(110) Sc8Te surface in I4/mmm by r2SCAN → r²SCAN adsorption energy E_ads of molecularly adsorbed NH3 -0.98 eV
Ag2GeMgO4 in I-4 by derived from a search for surface states (r2SCAN+rVV10) (remark: a learned potential puts a cut that couldn't be used 0.09 J/m² lower) → surface-to-bulk band gap ratio (semilocal DFT) 48 %
Ag2HfTe3 in C2/m, point defect H_i by the study of a defect (r2SCAN+rVV10, against HSE06's band edges) → mid-gap defect formation energy in the most favourable chemical-potential limit 1.51 eV
Ca2Mn(PO4)2·2H2O in P-1 by r2SCAN+U+rVV10 → density ρ 3.15 g cm⁻³, formation energy ΔEcp relative to the most competing phases -7 meV atom⁻¹ [lab value: density = 3.095 g/cm³ (fairfieldite, single crystal, X-ray density, X-ray diffraction)]
Gd2ZrO5 in Cmcm by r2SCAN → density ρ 6.23 g cm⁻³, formation energy ΔEcp relative to the most competing phases 54 meV atom⁻¹, cohesive energy Ec 7.20 eV per atom
Ba16Mn7GaO32 in C2/m by r2SCAN+U (remark: the magnetic order is undecided) → net magnetic moment μ 0.1 μB per atom
Bi2Ca3Pd in Pnma by r2SCAN → V/N 29 Å3/atom
In11Nd5Ni6 in Cmmm, neutral point defect V_Ni, Ni-rich by r2SCAN → formation energy E_f 0.8 eV
(211) As2LaPd4 surface in P4_2/mnm by r2SCAN → E_vac − EF 4.2 eV
MgHf3N4 in Pm-3m by r2SCAN → formation energy from the elements -1.8 eV per atom
KV3O7 in C2/m by HSE06 → HSE06 bulk modulus 68 GPa, shear modulus (HSE06) 37 GPa, HSE06 Young's modulus 95 GPa
CaFeLaO4 in I4mm by HSE06 → net magnetic moment μ 0.0 μB per atom
(100) alpha-iron orthosilicate surface by r2SCAN+rVV10 → semi-local DFT electron affinity (EA) 3.59 eV, VBM depth below vacuum (semi-local functional) 3.97 eV
IrNbSi in Pnma by r2SCAN → G 134 GPa, Young's modulus E 343 GPa
gamma′-Co3Ti by PBEsol → formation energy from the elements -0.3 eV per atom
KTe2Y in R-3m, start: r²SCAN by G0W0 from r2SCAN → minimum direct band gap Eg (G0W0 on r2SCAN) 3.66 eV, r2SCAN-based G0W0 direct–fundamental gap difference 1.02 eV